LuVS6 (Pm)
functional: vdW-DF-C09
volume per atom: 18.8 Å³ per atom

ZrHf2CN2 (Pm)
functional: PET-OMat-S (machine-learned potential)
E_f: -1.58 eV per atom